First-principles data

tetragonal silicon carbide in P-4m2, #115, under biaxial strain of +1% in the (001) plane, other dimensions fixed
functional: r²SCAN
mean distance to the nearest neighbour: 1.812 Å
shortest distance from C to its first shell of neighbours: 1.724 Å
longest distance from C to its first shell of neighbours: 1.871 Å

Cd2Gd in Fd-3m, on the lattice of Mg2Gd
functional: GGA-PBEsol
mean distance to the nearest neighbour: 3.181 Å
mean distance from the Cd site to its 6 nearest neighbours: 3.008 Å

tetragonal NbCo4Ti5 in P4/mmm, #123, at the lattice parameters of NbCo4Al5
functional: GGA-PBEsol
mean distance to the nearest neighbour: 2.495 Å
mean distance from the Ti site to its first shell of neighbours: 2.470 Å

orthorhombic scandium(III) sulfide in Fddd, #70, uniaxially strained by +1.6% along [001], zero transverse strain
functional: HSE
mean distance to the nearest neighbour: 2.556 Å
shortest distance from Sc to its first shell of neighbours: 2.549 Å
longest distance from Sc to its first shell of neighbours: 2.639 Å

hexagonal Ni6CuGe in P-6m2, #187, uniaxially strained by +3% along [1-100], zero transverse strain
functional: GGA-PBEsol
mean distance to the nearest neighbour: 2.471 Å
shortest distance from Ge to its first shell of neighbours: 2.484 Å
longest distance from Ge to its first shell of neighbours: 2.545 Å

Pd5Ni in C2/m, on the lattice of Pd5Au
functional: GGA-PBEsol
mean distance to the nearest neighbour: 2.742 Å
mean distance from the Ni site to its 12 nearest neighbours: 2.760 Å

orthorhombic Ta3B4 in Immm, #71, strained +4.5% in shear between [100] and [001]
functional: r²SCAN
mean distance to the nearest neighbour: 2.049 Å
shortest distance from B to its first shell of neighbours: 1.797 Å
longest distance from B to its first shell of neighbours: 1.894 Å

tetragonal CoNi3Ge2 in P4mm, #99, under biaxial strain of +2.4% in the (001) plane, other dimensions fixed
functional: r²SCAN
mean distance to the nearest neighbour: 2.335 Å
shortest distance from Co to its first shell of neighbours: 2.305 Å
longest distance from Co to its first shell of neighbours: 2.750 Å

monoclinic Ga6PAs5 in C2, #5, uniaxially strained by +3% along [100], zero transverse strain
functional: HSE
mean distance to the nearest neighbour: 2.443 Å
shortest distance from As to its first shell of neighbours: 2.463 Å
longest distance from As to its first shell of neighbours: 2.497 Å

hexagonal Li4IrAuIn2 in P-6m2, #187, at the lattice parameters of Mg4IrAuIn2
functional: r²SCAN
mean distance to the nearest neighbour: 2.712 Å
mean distance from the Li site to its 11 nearest neighbours: 3.010 Å

orthorhombic copper(II) chromate in Cmcm, #63, uniaxially strained by +1.6% along [100], zero transverse strain
functional: r²SCAN
mean distance to the nearest neighbour: 1.709 Å
shortest distance from O to its first shell of neighbours: 1.644 Å
longest distance from O to its first shell of neighbours: 1.699 Å

rhombohedral NbSnPtSe6 in R3, #146, at the lattice parameters of NbSnPtS6
functional: r²SCAN+rVV10
mean distance to the nearest neighbour: 2.521 Å
mean distance from the Se site to its 3 nearest neighbours: 2.589 Å

vacancy-ordered double perovskite cesium hexachloroplatinate, uniaxially strained by +1.6% along [110], zero transverse strain
functional: GGA-PBEsol
mean distance to the nearest neighbour: 2.610 Å
shortest distance from Pt to its first shell of neighbours: 2.323 Å
longest distance from Pt to its first shell of neighbours: 2.323 Å

trigonal CsLiZnF6 in P-31c, #163, at the lattice parameters of CsLiHgF6
functional: r²SCAN
mean distance to the nearest neighbour: 2.059 Å
mean distance from the Zn site to its 6 nearest neighbours: 1.915 Å

trigonal V6O in P-31m, #162, at the lattice parameters of Ti6O
functional: r²SCAN
mean distance to the nearest neighbour: 2.040 Å
mean distance from the V site to its first shell of neighbours: 2.040 Å

trigonal InAl5As4Bi2 in P3m1, #156, at the lattice parameters of InAl5As4Sb2
functional: r²SCAN
mean distance to the nearest neighbour: 2.522 Å
mean distance from the Bi site to its 4 nearest neighbours: 2.698 Å